compound  symmetry  case  theory  volume [Å³ per atom]
BiAu3I6  P312, No. 149  -  r²SCAN+rVV10  37.0
Be2BrCl3  Pc, No. 7  -  HSE06  22.9
NdRu2Ga2B  P4/mmm, No. 123  -  PBE  16.4
PaSc  I4_1/amd, No. 141  no spin  r2SCAN  24.1